Compound, Space group, Functional, Result
LuRu3C (lutetium ruthenium carbide), No. 221, r2SCAN meta-GGA, solar absorption efficiency of a flat surface 49 %; −ε1/ε2 at 450 nm 0.00; 450 nm reflectivity 54 %; difference in reflectivity between polarization directions at a wavelength of 450 nm 0 points
MgSnS2, I41/amd, "harmonic phonons (PBEsol, with r2SCAN's Born charges)", "lowest non-acoustic phonon frequency at Γ using the PBEsol functional (negative values denote imaginary modes) 65 cm^-1; GGA-PBEsol frequency of the top Gamma-point phonon excluding the LO shift 276 cm^-1; min ωph(q) over cell-doubling q (PBEsol, < 0 if imaginary) 52 cm^-1; most negative imaginary-mode wavenumber calculated with the PBEsol functional (0 if none) 0 cm^-1; PBEsol highest phonon frequency ω_max 376 cm^-1; ⟨ωph⟩ from PBEsol 152 cm^-1"
BaYCuSe3, Cmcm, r2SCAN+rVV10, static εr 14
LiCu4Br5 (lithium copper bromide), No. 44, r2SCAN meta-GGA, electron Fröhlich coupling constant α 0.90; Eb of the large electron polaron 21.2 meV; hole Fröhlich coupling constant α 2.16; large hole polaron binding energy 52.1 meV; electronic dielectric constant used for the polaron calculation 4.37; static relative permittivity εs entering the polaron model 6.4
KB2F7, No. 7, r2SCAN+rVV10, V/N 13 Å³ per atom
HfTe3, C2/m, "r2SCAN, from the optical spectrum", Drude plasma energy ħω_p 3.71 eV
PdGe (palladium germanide), No. 198, r2SCAN meta-GGA, "volume-normalized absorption cross-section of a small spherical particle in water, averaged over λ = 700–1350 nm 3.5 μm² per μm³; volume-normalized absorption cross-section of a small spherical particle in water, averaged over λ = 400–700 nm 12.6 μm² per μm³"
NiNbTe5, Cmcm, r2SCAN+rVV10, crystal density 7.04 g/cc; energy above the lowest-energy combination of other phases -17 meV atom⁻¹; atomization energy per atom 3.83 eV per atom; density of states at the Fermi energy 0.27 per eV per atom